Calculated properties

- LaAuOSe [P4/nmm, no. 129]: r2SCAN+D3(BJ) lowest optical phonon frequency at Γ (imaginary shown as negative) -71.39 cm^-1
- Zn₃SSe₂ [P3m1, no. 156]: DFT (LDA) calculated band gap 1.37 eV